First-principles data

Within rev-vdW-DF2, Mo2STe3 (Imm2) (-1% biaxial strain in the (010) plane) (remark: doubtful) is found to have an average electron effective mass of 0.56 mₑ.
Within DFT-r2SCAN, NaSr<sub>2</sub>SiI (P4mm) (uniaxially strained by -2% along [001]) is found to have a strain energy E<sub>s</sub> of 1.846 meV per atom and a uniaxial normal stress (compression negative) of -0.564 GPa.
A freestanding sheet of GeSc<sub>2</sub>SeTe<sub>3</sub> (under an in-plane biaxial strain of +0.5%) was studied in DFT-PBE (remark: doubtful), where its workfunction equals 4.61 eV.
GeSi4C4Sn (Imm2) (+2% biaxial strain in the (001) plane) was studied in DFT-PBE, where its electronic density of states near the Fermi level (within about 0.2 eV) equals 0.108 states/eV per atom and its average in-plane normal stress (+ tensile, − compressive) equals 5.358 GPa.
Within GFN1-xTB (tight binding), HfTi4C2N3 (R3m) (+1% biaxial strain in the (0001) plane) is found to have a mean atomic volume of 9.9 Å^3/atom.
Within DFT-PBEsol, ordered NaCl<sub>0.75</sub>Br<sub>0.25</sub> (P4/mmm) is found to have an average electron effective mass of 0.34 mₑ.
Within revTPSS, Ir<sub>3</sub>VO<sub>8</sub> (Cmmm) is found to have an electronic density of states near the Fermi level (within about 0.4 eV) of 0.460 states/eV per atom, a spin polarization near E<sub>F</sub> of 16.06 % and a largest local magnetic moment (spin contribution) of 0.892 Bohr magnetons.
ordered LiFeP<sub>0.5</sub>As<sub>0.5</sub> (P4mm) was studied in DFT (LDA), where its electronic density of states near the Fermi level (within about 0.2 eV) equals 0.564 states/eV per atom.
Within DFT-PBEsol, CrNbC<sub>2</sub> (P-6m2) is found to have an electronic density of states near the Fermi level (within about 0.2 eV) of 0.559 states/eV per atom and an average Fermi velocity of 3.080 10⁵ m/s.
Within PET-MAD-S 1.6 (machine-learned potential), wurtzite InAs (P6<sub>3</sub>mc) (under +2.25% shear between [1-100] and [11-20]) is found to have a strain energy E<sub>s</sub> of 1.050 meV per atom and a shear stress τ of 0.548 GPa.
Er₂TbFe (Pnma, no. 62) was studied in DFT-PBE, where its mean atomic volume equals 24.9 Å^3/atom.
Ge<sub>5</sub>Si<sub>7</sub> (P3m1) was studied in DFT-PBE, where its average electron effective mass equals 0.28 mₑ.